Calculated properties

Calculations on monoclinic LiMn5O6 (C2/m) with r²SCAN+U yield a formation energy per atom of -2.02 eV per atom.

With r2SCAN, we obtain for Lu4In2O (I4/mmm) a calculated band gap of 0.00 eV.

Calculations on ZrV2H4 (I41/a) with r2SCAN yield a density ρ of 5.64 g/cm^3, an atomisation energy per atom of 3.86 eV per atom and a DOS at EF of 0.47 per eV per atom.

With r²SCAN+rVV10, we obtain for RbMn2AlO6 (P2/m) a B0 of 76 GPa.

With r²SCAN+rVV10, we obtain for monoclinic Br6CdRu (C2) a mean atomic volume of 28.8 Å³ per atom.

Calculations on orthorhombic AgAlC6Cs2 (Imm2) with GW (G₀W₀@r²SCAN) yield a calculated band gap of 5.41 eV.

With PBE, we obtain for orthorhombic AuBiRb2 (Cmcm) a density ρ of 5.77 g/cm^3, an E_compound − E_competing phases of -63 meV per atom and an atomisation energy per atom of 2.21 eV per atom.

With r2SCAN, we obtain for Pd6GeSiP (P-6) a calculated band gap of 0.00 eV.

Calculations on rhombohedral MgMn2MoO6 (R3) with r2SCAN yield a density ρ of 5.00 g/cm^3 and an atomisation energy per atom of 5.34 eV per atom.

With PBE, we obtain for SrIn4 (I4/mmm) a formation energy per atom of -0.28 eV per atom.

With DD-r²SCANH with spin-orbit coupling, we obtain for Y2O3 (R-3c) a difference between the lowest direct and fundamental band gaps (E_dir − Eg) in DD-r2SCANH of 0.10 eV.

Calculations on triclinic FeO5PV (P-1) with r²SCAN+U yield a formation energy per atom of -2.33 eV per atom.

Calculations on monoclinic CrCuF7Sr (C2/c) with HSE06 yield a highest magnetic moment on any atom of 2.39 Bohr magnetons, a spontaneous magnetization of 0.00 T and an energy of the lowest non-ferromagnetic order relative to the ferromagnetic state of -6 meV per magnetic atom.

Calculations on monoclinic Ba3Ge2N2 (P21/m) with PBE yield a formation energy per atom of -0.61 eV per atom.

Calculations on CsLiCd3O4 (Pm) with r2SCAN yield a calculated smallest direct gap of 1.25 eV.

With HSE06, we obtain for orthorhombic BaLu2O4 (Cmcm) a calculated band gap of 4.41 eV.